First-principles data

Cd2Hg2SSe3 in Amm2 by DFT-PBEsol → polycrystalline shear wave velocity 1.486 km/s, Debye temperature from elastic constants 165.1 K